First-principles data

[DFT (PBEsol)] rhombohedral antimony in R-3m, +2.25% (11-20) biaxial strain (remark: doubtful): energy relative to the unstrained cell = 6.565 meV/atom
[WC] Al1 N3 Ti4 in P6_3/mmc, -2% (0001) biaxial strain: energy relative to the unstrained cell = 13.64 meV/atom, mean in-plane stress, positive in tension = -10.32 GPa
[SevenNet-l3i5+D3(BJ) (machine-learned potential)] SrAl6ZrO12 in C2, -2% biaxial strain in the (100) plane: energy relative to the unstrained cell = 6.242 meV/atom, mean in-plane stress, positive in tension = -4.224 GPa
[DFT (PBEsol)] Pb2Sn8Se5Te5 in Cm, -1.6% biaxial strain in the (001) plane: energy relative to the unstrained cell = 3.890 meV/atom, mean in-plane stress, positive in tension = -1.393 GPa
[PET-OMat-S (machine-learned potential)] Ni3 Pd1 Si4 in Pm, under biaxial strain of +3% in the (001) plane, other dimensions fixed: energy relative to the unstrained cell = 23.83 meV/atom, mean in-plane stress, positive in tension = 9.125 GPa
[DFT (PBE)] galena (lead sulphide) in Fm-3m, -1% (001) biaxial strain: energy relative to the unstrained cell = 2.456 meV/atom, mean in-plane stress, positive in tension = -1.471 GPa
[r2SCAN meta-GGA] tin(II) selenide, freestanding sheet, isotropic in-plane strain of +4.8%: energy relative to the unstrained cell = 25.30 meV/atom, mean in-plane stress, positive in tension = 1.560 N/m
[PET-OMAD-S (machine-learned potential)] CaAl2Ge2 in P-3m1, +0.8% uniaxial strain along [0001]: energy relative to the unstrained cell = 0.362 meV/atom, uniaxial stress, positive in tension = 0.677 GPa
[CHGNet 0.3.0 (machine-learned potential)] Na2WO4 in Fd-3m, -1.5% uniaxial strain along [111]: energy relative to the unstrained cell = 0.502 meV/atom, uniaxial stress, positive in tension = -0.721 GPa
[PET-OMat-S+D3(BJ) (machine-learned potential)] ordered GaTe0.5Se0.5, freestanding sheet, uniaxial Δa/a0 = +4.5%, with a the shortest lattice vector: energy relative to the unstrained cell = 11.80 meV/atom, uniaxial stress, positive in tension = 2.378 N/m
[DFT (PBEsol)] ordered Sc0.5In0.5N in P4/mmm, [001] axis strained by +1%, remaining dimensions unchanged: energy relative to the unstrained cell = 1.134 meV/atom, uniaxial stress, positive in tension = 2.880 GPa
[MACE-MPA-0+D3(BJ) (machine-learned potential)] monoclinic nickel diphosphide in C2/c, +0.8% (100) biaxial strain: energy relative to the unstrained cell = 2.418 meV/atom, mean in-plane stress, positive in tension = 3.374 GPa
[MACE-MPA-0 (machine-learned potential)] As4 Mg3 Y2 in P-43m, under biaxial strain of +1.5% in the (001) plane, other dimensions fixed: energy relative to the unstrained cell = 4.770 meV/atom, mean in-plane stress, positive in tension = 1.692 GPa
[SevenNet-0 (machine-learned potential)] fluorite cerium(IV) oxide, +1% (111) biaxial strain: energy relative to the unstrained cell = 1.596 meV/atom, mean in-plane stress, positive in tension = 1.855 GPa
[PET-MAD-S 1.6 (machine-learned potential)] BaAu4Bi2 in R-3m, +2% biaxial strain in the (0001) plane: energy relative to the unstrained cell = 6.533 meV/atom, mean in-plane stress, positive in tension = 1.943 GPa
[MACE-MPA-0 (machine-learned potential)] MgPbS2 in Pmmn, +2% uniaxial strain along [100], other dimensions held: energy relative to the unstrained cell = 2.843 meV/atom, uniaxial stress, positive in tension = 1.972 GPa
[r2SCAN meta-GGA] cubic strontium disilicide, -3% (111) biaxial strain: energy relative to the unstrained cell = 20.98 meV/atom, mean in-plane stress, positive in tension = -4.994 GPa
[PBE+D3(BJ)] ordered AlSe0.5S0.5 in P-6m2, -0.8% (0001) biaxial strain: energy relative to the unstrained cell = 1.346 meV/atom, mean in-plane stress, positive in tension = -1.027 GPa
[MS2] wurtzite zinc(II) sulfide, +1% axial strain in the [0001] direction: energy relative to the unstrained cell = 0.629 meV/atom, uniaxial stress, positive in tension = 1.235 GPa
[Stillinger-Weber (force field)] ordered Cd0.5Hg0.5S0.5Se0.5 in P3m1, -1% (0001) biaxial strain: energy relative to the unstrained cell = 1.830 meV/atom, mean in-plane stress, positive in tension = -1.124 GPa
[non-SCC DFTB (tight binding)] SiO2 in P6222, +3% biaxial strain in the (11-20) plane, other dimensions held: energy relative to the unstrained cell = 23.98 meV/atom, mean in-plane stress, positive in tension = 9.342 GPa
[PET-OMAD-S (machine-learned potential)] Br1 I2 Na3 in P-3m1, +3% (0001) biaxial strain: energy relative to the unstrained cell = 4.383 meV/atom, mean in-plane stress, positive in tension = 0.741 GPa
[r2SCAN+rVV10] MoW2O9 in Cmmm, -1.5% uniaxial strain along [001]: energy relative to the unstrained cell = 6.501 meV/atom, uniaxial stress, positive in tension = -9.583 GPa
[SevenNet-l3i5 (machine-learned potential)] Hf2 Mo1 Si4 Ti1 in Pm, +2% (001) biaxial strain: energy relative to the unstrained cell = 7.811 meV/atom, mean in-plane stress, positive in tension = 3.885 GPa